## tetragonal Sr2La4Mg2RuO12 (I4/mmm)
r²SCAN results
Curie Weiss temperature: 209 K

## HgMn2SnCl8 (P2/m)
r2SCAN+U+rVV10 results
nearest neighbours (Mn–Cl): 2.54 Å
nearest neighbours (Hg–Cl): 2.65 Å
nearest neighbours (Sn–Cl): 2.79 Å

## cubic Sr6Si2NCl (Fm-3m)
r2SCAN+rVV10 results
energy above hull: 153 meV/atom
cohesive energy: 3.58 eV/atom
density: 3.53 g/cm³

## trigonal Pt3Ag2 (P-3m1)
r²SCAN results
plasma frequency: 6.84 eV
rms Fermi velocity: 6.35 ×10⁵ m/s
resistivity times mean free path: 7.75 ×10⁻¹⁶ Ω m²
lowest plasma frequency: 4.16 eV
highest plasma frequency: 7.85 eV
resistivity times mean free path along best axis: 6.12 ×10⁻¹⁶ Ω m²

## orthorhombic Ca2CuIrN2 (Pmmm)
r²SCAN results
states at Fermi level with spin-orbit coupling: 0.26 per eV per atom
cohesive energy with spin-orbit coupling: 4.70 eV/atom

## monoclinic Ta3WMo (C2/m)
r²SCAN results
states at the Fermi level per eV per atom of its element (Ta 5d): 0.65
states at the Fermi level per eV per atom of its element (W 5d): 0.64
states at the Fermi level per eV per atom of its element (Mo 4d): 0.56

## C14H13N3O8 (P-1)
r2SCAN+rVV10 results
electrons per atom (filled shells, N 2p): 2.8
band centre from the valence band top (filled shells, N 2p): -6.63 eV

## Ba2Ir3AgSn4 (P-4m2)
r²SCAN results
unscreened plasma energy of free electrons: 3.46 eV
least unscreened plasma energy over polarisations: 2.05 eV
lowest plasmon: 11.73 eV
plasmonic quality −ε1/ε2 at 633 nm: 0.39
sunlight absorbed by an opaque piece: 41 %
daylight through a 10 nm film: 37 %